First-principles data

Calculations on interstitial Al in zinc-blende InP (F-43m) (charge +2, 1 unpaired electron, no free-carrier scattering, 1e20 defects/cm³) with PBEsol (partly with r2SCAN force constants) + T-matrix and Boltzmann transport (remark: the same calculation in r2SCAN missed its lab check on dopants that give free carriers; the defect's scattering is probably a little low; leaves out scattering by the defect's spin or reorientation) yield a κph at T = 200 K of 32.9 W/m-K, a κph at T = 400 K of 17.5 W/m-K and a κph at T = 600 K of 11.8 W/m-K. With r2SCAN + T-matrix and Boltzmann transport, we obtain for a Fe dopant on an Al site in aluminium antimonide (F-43m, no. 216) (charge -1, 4 unpaired electrons, no free-carrier scattering, 1e20 defects/cm³) (remark: this method missed its lab check on dopants that give free carriers; the defect's scattering is probably a little low; leaves out scattering by the defect's spin or reorientation) a κph at T = 200 K of 45.7 W/m-K, a κph at T = 400 K of 25.9 W/m-K and a κph at T = 600 K of 17.8 W/m-K. With r2SCAN + T-matrix and Boltzmann transport, we obtain for a Mn dopant on a Zn site in zincite (zinc monoxide) (charge +1, 4 unpaired electrons, no free-carrier scattering, 1e20 defects/cm³, averaged over directions) (remark: this method missed its lab check on dopants that give free carriers; the defect's scattering is probably a little low; leaves out scattering by the defect's spin or reorientation) a κph at T = 200 K of 54.8 W/m-K, a κph at T = 400 K of 26.9 W/m-K and a κph at T = 600 K of 17.2 W/m-K.